Computed values

crystal & symmetry & theory & remark & enthalpy of formation [eV atom⁻¹] \\
\hline
WTiGe2 & #187 & vdW-DF3-opt2 & - & -0.13 \\
BaGa4Zn3 & #123 & DFT-HSE06 & - & -0.22 \\
La2PdIrAl4 & #38 & PET-OMAD-S (machine-learned potential) & - & -0.78 \\
Zn3PtSn8 & #221 & r2SCAN+SOC & - & 0.04 \\
MgGaAlSe3Te & #1 & DFT-r2SCAN & - & -0.94 \\
Hf2Pd3Ag & #99 & PET-OMat-S (machine-learned potential) & - & -0.67 \\
WPtS3Te & P3m1 & r2SCAN+rVV10 & - & -0.37 \\
NbTaCN & #157 & DFT (LDA) & doubtful: it includes the strain energy of another functional's geometry & -0.88 \\
Cs2ZnF5 & #123 & SevenNet-l3i5 (machine-learned potential) & - & -2.33 \\
ordered ScTe1.75Se0.25 & #8 & PET-OMat-S (machine-learned potential) & - & -1.02 \\
Mg2SrO3 & #164 & DFT (LDA) & - & -2.91 \\
ordered Ta1.5Nb0.5MoC3 & #156 & DFT-r2SCAN & - & -0.45 \\
V3RuN & #221 & GAM & - & -0.28 \\
TiMoNiAu & #99 & DFT-r2SCAN & - & -0.14 \\
ScPd2Zn3 & #99 & MACE-MPA-0 (machine-learned potential) & - & -0.52 \\
Cs2RbTlPd2S4 & Cm & DFT-r2SCAN & - & -0.92 \\
In6Bi3Te2Se & #12 & DFT (LDA) & doubtful: it includes the strain energy of another functional's geometry & -0.14 \\
Ta3Mo5 & #38 & r2SCAN+SOC & - & -0.13 \\
Ti6InGe & #187 & DFT-HSE06 & - & -0.28 \\
Lu2C & #164 & DFT-r2SCAN & - & -0.50 \\
Hf2ZrSnS8 & C2/m & DFT-r2SCAN & doubtful: it includes the strain energy of another functional's geometry & -1.45 \\
AlNb2Ru3 & #123 & DFT-HSE06 & - & -0.65 \\
Ta2Nb4C3 & #164 & DFT (LDA) & - & -0.59 \\
Rb2SeBr4 & I4/mmm & DFT-PBEsol & - & -1.21 \\
Gd3YIr6Ga2 & #160 & DFT-r2SCAN & - & -0.86 \\
TiSi3C4 & R3m & DFT-r2SCAN & - & -0.29 \\
Al4NP2As & #38 & DFT-HSE06 & doubtful: it includes the strain energy of another functional's geometry & -0.62 \\
ordered MgS0.5Se0.5 & #122 & DFT-PBEsol & - & -1.31 \\
3R-copper(I) aluminate & - & RPA@r2SCAN & - & -2.38 \\
Pd2CuIn & #123 & DFT-r2SCAN & - & -0.43 \\
GaAlSSe2 & Cc & DFT (LDA) & - & -0.77 \\
SrCoSi & #129 & TPSS & - & -0.45 \\